DFT results

We ran PBEsol on Ag3Ca3SbP2 (space group P-6, No. 174) (lattice fixed to that of Ca3Ag3AsP2) (remark: without LO-TO splitting) and found that its highest zone-center phonon is 271 cm-1.
We ran LAK on In4CsI5 (space group R-3m, No. 166) and found that its calculated smallest direct gap is 1.945 eV.
We ran r²SCAN on Cu4AgRh3 (space group Cm, No. 8) and found that its density of states within about 0.2 eV of the Fermi level is 1.088 states/eV per atom.
When Ta2Te3 (space group C2/m) (+0.5% biaxial strain in the (001) plane) is calculated with rev-vdW-DF2, the calculated band gap is 0.00 eV.
We ran r²SCAN on PdHf2N (space group Cmcm, No. 63) (+3% axial strain in the [100] direction) and found that its volume is 15.2 Å³/atom.
When Cs2NiBr5 (space group P4/mmm) is calculated with r2SCAN+rVV10 (remark: doubtful), the electron effective mass is 1.42 m_e.
When HfSi5N8 (space group F-43m, No. 216) is calculated with AM05, the calculated band gap is 3.13 eV.
We ran PET-OMat-S (machine-learned potential) on Cr4WMn (space group Pmma, No. 51) (remark: without LO-TO splitting) and found that its highest zone-center phonon is 428 cm-1.
When BiHf2N (space group R3m, No. 160) is calculated with PBEsol, the volume is 17.1 Å³/atom.
When C20H20S2 (space group P-1, No. 2) is calculated with HSE06+D3(BJ) (remark: doubtful), the electron effective mass is 2.40 m_e.
When TiIrCuAl5 (space group P3m1) (+1% biaxial strain in the (0001) plane) is calculated with r²SCAN, the volume is 15.5 Å³/atom.
We ran LAK on AuCuNi6 (space group P2/m, No. 10) and found that its magnetic moment is 0.53 μB/atom.